## HgZn4SeTe4 [R3m], (11-20) surface, 6.4 Å film
HISS results
calculated band gap Eg: 2.58 eV

## B5P2AsBi2 [P1]
DFT-LDA results
calculated band gap Eg: 0.77 eV

## TiTa6Nb2 [P-3m1]
r2SCAN+SOC results
calculated band gap Eg: 0.00 eV

## OsO2Cl2 [I4/mmm], 2D sheet, 1-layer
HSE06+D3(BJ) results
calculated band gap Eg: 0.00 eV